First-principles data

With r²SCAN, we obtain for N migration by the interstitial mechanism in OsAl (Pm-3m) (at the highest saddle for diffusion in three dimensions, N next to 3 Al and 2 Os) a minimum N-Al distance of 1.79 Å, a minimum N-Os distance of 1.90 Å, a separation of the nitrogen atom from the closest ideal N-neighboring aluminum lattice site of 1.48 Å and a jump length of N of 2.12 Å.